r2SCAN+rVV10 gives the (010) surface of FeAsS (P21/c) (11.2 Å film) (remark: doubtful: it includes the strain energy of another functional's geometry) an E_surf of 1.58 J/m^2.